Computed values

At the r2SCAN meta-GGA level, YCd in Cmcm, no. 63 shows a density of 6.23 g/cm³, an energy above competing phases of 56 meV/atom, a cohesive energy of 2.93 eV/atom and a states at Fermi level of 0.72 per eV per atom.

At the r2SCAN+U level, MgV2O4 in Imma, no. 74 shows a density of 4.25 g/cm³ and an energy above competing phases of 65 meV/atom. When MgV2O4 (spinel, Fd-3m) is measured, the density is 4.246 g/cm³ (X-ray density).

At the r2SCAN meta-GGA level, BaAl2GeSi in P4/mmm, no. 123 (ISPIN = 1) shows a density of 4.14 g/cm³, a cohesive energy of 3.97 eV/atom and a states at Fermi level of 0.20 per eV per atom.

At the r2SCAN meta-GGA level, Ti4Ni3Cu in Pmm2, no. 25 shows a density of 6.61 g/cm³, an energy above competing phases of 41 meV/atom, a cohesive energy of 4.87 eV/atom and a states at Fermi level of 0.78 per eV per atom.

At the r2SCAN+rVV10 level, NaBiTi2O6 in R3 shows a density of 6.06 g/cm³, an energy above competing phases of 11 meV/atom and a cohesive energy of 5.76 eV/atom. Experimentally, Na0.5Bi0.5TiO3 (alloy, rhombohedral perovskite, R3c) has a density of 6.01 g/cm³ (ceramic, X-ray density, powder XRD Rietveld).

According to r2SCAN+D4, Ag3PS4 in P63mc, no. 186 has a density of 4.72 g/cm³.

At the r2SCAN+rVV10 level, GdBiI6 in P-31c shows a density of 5.44 g/cm³, an energy above competing phases of 4 meV/atom and a cohesive energy of 2.99 eV/atom.

At the r2SCAN meta-GGA level, Li8N2Te in I41md, no. 109 shows a density of 2.61 g/cm³ and a cohesive energy of 2.85 eV/atom.

According to r2SCAN+rVV10, Fe2BeSi2 in P4/mmm has a density of 5.28 g/cm³, an energy above competing phases of 151 meV/atom, a cohesive energy of 4.81 eV/atom and a states at Fermi level of 0.63 per eV per atom.

According to r2SCAN+rVV10, Cs2BaSrI6 in P21/c, no. 14 has a density of 4.29 g/cm³, an energy above competing phases of 25 meV/atom and a cohesive energy of 3.37 eV/atom.

According to DFT (PBE), IrP in P63/mmc, no. 194 (ISPIN = 1) has a density of 12.36 g/cm³, a cohesive energy of 5.71 eV/atom and a states at Fermi level of 0.54 per eV per atom.

At the r2SCAN+rVV10 level, RbAc2AsS2 in P-3m1 shows a density of 5.74 g/cm³, an energy above competing phases of 4 meV/atom and a cohesive energy of 5.00 eV/atom.

According to r2SCAN+U, Na2CrO4 in Cmcm, no. 63 has a density of 2.84 g/cm³. In the lab, it shows a density of 2.72 g/cm³.

At the r2SCAN meta-GGA level, BaMnN2 in Cmce, no. 64 shows a density of 5.69 g/cm³, an energy above competing phases of -34 meV/atom, a cohesive energy of 4.53 eV/atom and a states at Fermi level of 0.31 per eV per atom.

At the r2SCAN meta-GGA level, Ca2Rh3Ga in R-3m, no. 166 shows a density of 7.18 g/cm³, an energy above competing phases of -51 meV/atom, a cohesive energy of 4.53 eV/atom and a states at Fermi level of 0.41 per eV per atom.

According to r2SCAN+rVV10, HfClF3 in P21/c, no. 14 has a density of 4.64 g/cm³, an energy above competing phases of 130 meV/atom and a cohesive energy of 5.63 eV/atom.